First-principles data

With r²SCAN, we obtain for HfTiO4 (hafnium titanate) (No. 109) (remark: doubtful: the cell and its end members may not have kept one structure) a ΔE_mix vs. P42/mnm TiO2 and P42/mnm HfO2 of 19.65 meV/atom.